- Pt₄CuZn₃ [No. 139], under biaxial strain of +3% in the (110) plane: r²SCAN density of states within about 0.2 eV of the Fermi energy 0.276 states/eV per atom, E(ε) − E(0) 24.41 meV atom⁻¹, average in-plane stress (σxx + σyy)/2 (tensile > 0) 8.955 GPa
- cubic K₂IrBr₆: AM05 volume per atom 30.9 Å3/atom